DFT results

According to ωB97X-D3(BJ), gaseous SBr2⁻ (doublet, anion of: sulfur dibromide) has a harmonic wave number ν̃ of vibration 1 of 3 in order of increasing energy of 88 cm^-1, a harmonic wave number ν̃ of vibration 2 of 3 in order of increasing energy of 133 cm^-1 and a harmonic wave number ν̃ of vibration 3 of 3 in order of increasing energy of 227 cm^-1.
According to ωB97M-V//PBE0-D3(BJ), the gas-phase reaction MoCpH(CO)3 → MoH(CO)3 + Cp (remark: not checked against measurements) has a bond dissociation enthalpy, ΔH_298 of 495.6 kJ/mol, a ΔrG (298 K, 1 bar) of 432 kJ/mol, a ΔrG (500 K, 1 bar) of 388 kJ/mol and a ΔrG (700 K, 1 bar) of 344 kJ/mol.
According to DD-PBE0 on HSE06 geometries, a nitrogen-site vacancy in wurtzite GaN [P6₃mc] (charge +2, spin 1/2, about C3v symmetry, nucleus: Ga with 4 N at 1.93 to 1.98 Å, 3.05 Å from the atom with the most spin, mean of 6 alike) (remark: this charge is never the stable one) has a ⁶⁹Ga quadrupole coupling constant of 12.7 MHz and a site spin magnetisation (Voronoi-cell integration) of 0.004 electrons.
At the r2SCAN+rVV10//rev-vdW-DF2 level, the formation of NH₂* and HF* from NH₃* and F* on the Si-terminated (011) facet of MnP-type RhSi (b < a < c setting) (remark: the same calculation in rev-vdW-DF2 missed its lab check; the saddle is mainly another motion than the bond's breaking; the top lies below the separated reactants or products) shows an activation energy Ea (reference: reactants adsorbed separately) of 1.53 eV.
At the rev-vdW-DF2//r2SCAN+rVV10 level, the reaction Al* + 3 Hhfac(g) → Al vacancy holding 3 H + Al(hfac)3(g) at a top Al atom (originally bonded to 3 O) on amorphous Al₂O₃ at zero adsorbate coverage (surface unit cell of 1.11 nm²) (remark: r2SCAN+rVV10 missed its lab check on which materials etch; one patch of a glass that a learned potential made) shows an overall energy of reaction per atom etched of -3.82 eV.
At the r2SCAN+rVV10 level, substitutional lanthanum on the germanium site in Ge₄Se₃S [P1̄] (at the 2i position of the ordered alloy, a site surrounded by 1 S and 2 Se atoms at 2.53 Å on average) shows a Bader charge of the La atom in charge state +1 of 1.82 e.
According to r2SCAN+rVV10, isolated manganese atom on a free-standing hexagonal BN monolayer with a divacancy (adatom at its adsorption site, supercell with 70 sheet atoms) has an energy of the highest occupied state referenced to the atom-side vacuum level of -4.87 eV and a LUMO energy referenced to vacuum at the atom-bearing face of -3.22 eV.
According to PBEsol on r2SCAN+rVV10 geometries, a freestanding (100)-oriented Hf₀.₅Zr₀.₅O₂ thin film 6 cation layers thick, cut from the ferroelectric orthorhombic Pca2_1 phase (P ∥ c, alternating Hf/Zr planes, ε_biaxial = -1.5%, clean) (remark: not checked against measurements) has a surface energy σ (mean of both faces, relative to the equally strained crystal) of 1.56 J/m^2, an energy relative to the unstrained bulk monoclinic (P21/c) phase of 474.4 meV per cation, a parent-crystal energy at the film's strain, referenced to the bulk monoclinic P21/c phase at zero strain of 71.8 meV per cation and a vacuum level difference between the polar faces (positive minus negative) of -0.18 eV.